Simulation summary

HISS run on Hf4ZrSe6Te4 (P3m1) (remark: doubtful: the average over energy may be far from the value at the Fermi level itself, and can even change the other way) finished: N(E) within ~0.4 eV of E_F = 0.057 states/eV per atom
WC run on beryllium mercury telluride BeHg4Te5, slab cut parallel to the (010) plane, ~9 Å thick, indexed on the ordered crystal's axes finished: electron affinity = 4.00 eV